crystal & case & theory & remark & result \\
\hline
amorphous SiOCN (hydrogen content 11 at.%, cell composition Si40O40N18C10H14) & reaction Si-C + H2O → Si-OH + H-C of one molecule with one Si-C bond, scission of one 1.98 Å bond chosen for its low-lying transition state, with 3 O and 1 C around the attacked silicon and 2 H and 2 Si around the leaving carbon, whose other bonds lie 101°, 102° and 140° from it & r2SCAN+rVV10 & this method missed its lab check on reaction energies; the glass is a bond-switching model & reaction energy (from the free gas and the empty glass, negative if favourable) -3.13 eV \\
loss of bromine from Al(N(CH3)2)2Br* to form Al(N(CH3)2)2* and Br* on aluminum-terminated Al3Ta(110) & - & rev-vdW-DF2 & this method puts whole depositions too far uphill & reaction energy (each species adsorbed separately) 0.56 eV \\
dissociation of adsorbed SiHF3 into adsorbed SiF3 and an adsorbed H atom on Si-terminated MnP-type RhSi(011) (axes b < a < c) & - & optB88-vdW//rev-vdW-DF2 & not checked against measurements & reaction energy (each species adsorbed separately) -0.91 eV \\
the reaction CH2NH* → CH2* + NH* on Si-terminated C49-TiSi2(021) (axes a < c < b) & - & RPBE//rev-vdW-DF2 & not checked against measurements; the surface itself rearranges & reaction energy (each species adsorbed separately) -0.72 eV \\
reaction H2O* + Br* → HBr* + OH* on the Mo(321) surface & - & r2SCAN+rVV10//rev-vdW-DF2 & not checked against measurements & reaction energy (each species adsorbed separately) 1.08 eV \\
amorphous Al2O3 with 7.2 OH per nm² & reaction O-H* + Hf(NMe2)4 → O-Hf(NMe2)3* + HNMe2 (Hf(NMe2)4 = tetrakis(dimethylamido)hafnium) at a full inhibitor layer of bis(dimethylamino)dimethylsilane (bound by SiMe2(NMe2)2 + H* → SiC4H12N* + C2H7N; 1.8 per nm²), 1.11 nm² cell & ωB97M-V//r2SCAN+rVV10 & not checked against measurements; one patch of a glass that a learned potential made; the slab has a lower form & reaction energy (from the separated reactants to the adsorbed products) -1.48 eV; reaction energy (from the separated reactants to the separated products) -0.96 eV \\
reaction TiI* + H* → Ti* + HI* on Al-terminated γ-TiAl(110) & - & rev-vdW-DF2 & this method puts whole depositions too far uphill & reaction energy (each species adsorbed separately) 2.57 eV \\
clean GaN (10-10) & reaction NH3(g) → NH2* + H* (dissociative adsorption; NH2 goes to the Ga atom and H to the N atom) at two bonded surface atoms (bare Ga and bare N), 1.32 nm² simulation cell & RPBE//r2SCAN+rVV10 & not checked against measurements; a state may be no true minimum & reaction energy (from the separated reactants to the product) -1.37 eV \\